First-principles data

| Formula | Space group | Case | Method | Result |
|---|---|---|---|---|
| Ti4C3As | #194 | rich: C | PBEsol | surface energy of the easiest face's energetically favored termination at the upper limit of the C chemical potential 0.88 J/m2; WF of the most easily formed facet in its most stable termination at the carbon-rich chemical potential limit 5.45 eV |
| HfTi2Nb2C4As | P63/mmc | rich: C | r2SCAN | surface energy of the easiest face's energetically favored termination at the upper limit of the C chemical potential 1.19 J/m2; WF of the most easily formed facet in its most stable termination at the carbon-rich chemical potential limit 5.53 eV |
| Ta4B2C3 | #187 | rich: C | r2SCAN | surface energy of the easiest face's energetically favored termination at the upper limit of the C chemical potential 2.35 J/m2; WF of the most easily formed facet in its most stable termination at the carbon-rich chemical potential limit 6.32 eV |
| Re6RuCN2 | #187 | rich: C | r2SCAN | surface energy of the easiest face's energetically favored termination at the upper limit of the C chemical potential 1.21 J/m2; WF of the most easily formed facet in its most stable termination at the carbon-rich chemical potential limit 6.84 eV |
| ZrNbCAs | #187 | rich: C | r2SCAN | surface energy of the easiest face's energetically favored termination at the upper limit of the C chemical potential 1.78 J/m2; WF of the most easily formed facet in its most stable termination at the carbon-rich chemical potential limit 5.76 eV |
| α-Ta2C | P-3m1 | rich: C | r2SCAN | surface energy of the easiest face's energetically favored termination at the upper limit of the C chemical potential 3.13 J/m2; WF of the most easily formed facet in its most stable termination at the carbon-rich chemical potential limit 4.95 eV |
| Ti5C4As | #194 | rich: C | r2SCAN | surface energy of the easiest face's energetically favored termination at the upper limit of the C chemical potential 0.70 J/m2; WF of the most easily formed facet in its most stable termination at the carbon-rich chemical potential limit 5.56 eV |
| Be2B5C5 | #11 | rich: C | r2SCAN | surface energy of the easiest face's energetically favored termination at the upper limit of the C chemical potential 0.56 J/m2; WF of the most easily formed facet in its most stable termination at the carbon-rich chemical potential limit 3.52 eV |
| Re7CN2 | #187 | rich: C | r2SCAN | surface energy of the easiest face's energetically favored termination at the upper limit of the C chemical potential 1.32 J/m2; WF of the most easily formed facet in its most stable termination at the carbon-rich chemical potential limit 6.77 eV |
| Re6C2N | #189 | rich: C | r2SCAN | surface energy of the easiest face's energetically favored termination at the upper limit of the C chemical potential 1.35 J/m2; WF of the most easily formed facet in its most stable termination at the carbon-rich chemical potential limit 6.29 eV |
| HfTi2Ta2C4As | P63/mmc | rich: C | PBEsol | surface energy of the easiest face's energetically favored termination at the upper limit of the C chemical potential 1.02 J/m2; WF of the most easily formed facet in its most stable termination at the carbon-rich chemical potential limit 5.35 eV |
| W4IrC3 | P-6m2 | rich: C | r2SCAN | surface energy of the easiest face's energetically favored termination at the upper limit of the C chemical potential 2.47 J/m2; WF of the most easily formed facet in its most stable termination at the carbon-rich chemical potential limit 4.28 eV |
| Ti3C2As | P63/mmc | rich: C | r2SCAN | surface energy of the easiest face's energetically favored termination at the upper limit of the C chemical potential 0.88 J/m2; WF of the most easily formed facet in its most stable termination at the carbon-rich chemical potential limit 5.60 eV |
| W3PtC2 | #187 | rich: C | r2SCAN | surface energy of the easiest face's energetically favored termination at the upper limit of the C chemical potential 2.06 J/m2; WF of the most easily formed facet in its most stable termination at the carbon-rich chemical potential limit 4.93 eV |
| Ta5C3N3 | #162 | rich: C | r2SCAN | surface energy of the easiest face's energetically favored termination at the upper limit of the C chemical potential 1.46 J/m2; work function of the most stable termination of the lowest-energy facet under the most C-rich conditions 3.46 eV |